WPd2 in Immm, No. 71 by HSE (remark: without LO-TO splitting) => maximum zone-center phonon frequency (no LO-TO splitting) 228 cm-1
LiGaSeS in I212121, No. 24, +1.5% biaxial strain in the (001) plane by r²SCAN (remark: without LO-TO splitting) => maximum zone-center phonon frequency (no LO-TO splitting) 344 cm-1
Hg3SSe2 in P3m1, No. 156, -2.4% uniaxial strain along [11-20], other dimensions held by Stillinger-Weber (force field) (remark: without LO-TO splitting) => maximum zone-center phonon frequency (no LO-TO splitting) 346 cm-1
TiCr2SiC4 in P3m1, No. 156 by r²SCAN (remark: doubtful; without LO-TO splitting) => maximum zone-center phonon frequency (no LO-TO splitting) 753 cm-1
IrGa2 in Fm-3m, No. 225 by PET-OMAD-S (machine-learned potential) (remark: without LO-TO splitting) => maximum zone-center phonon frequency (no LO-TO splitting) 183 cm-1
TiTaAgC in R3m by PET-MAD-S 1.6 (machine-learned potential) (remark: without LO-TO splitting) => maximum zone-center phonon frequency (no LO-TO splitting) 676 cm-1
MgBe2P2 in P-3m1, No. 164, on the lattice of MgBe2As2 by PET-OMat-S (machine-learned potential) (remark: without LO-TO splitting) => maximum zone-center phonon frequency (no LO-TO splitting) 475 cm-1
Na2H2ClF3 in Pm, No. 6, +4.5% biaxial strain in the (001) plane, other dimensions held by MACE-MPA-0 (machine-learned potential) (remark: without LO-TO splitting) => maximum zone-center phonon frequency (no LO-TO splitting) 1764 cm-1
Rh3CuNi4 in P4/mmm, No. 123 by GGA-PBEsol (remark: without LO-TO splitting) => maximum zone-center phonon frequency (no LO-TO splitting) 279 cm-1
Ag2TlPO4 in I-42m, No. 121 by SevenNet-l3i5+D3(BJ) (machine-learned potential) (remark: without LO-TO splitting) => maximum zone-center phonon frequency (no LO-TO splitting) 915 cm-1
chalcopyrite zinc silicon nitride, +3% biaxial strain in the (110) plane, other dimensions held by GGA-PBEsol (remark: without LO-TO splitting) => maximum zone-center phonon frequency (no LO-TO splitting) 814 cm-1
CuHg2GaSe4 in I-42m by PET-OMAD-S (machine-learned potential) (remark: without LO-TO splitting) => maximum zone-center phonon frequency (no LO-TO splitting) 223 cm-1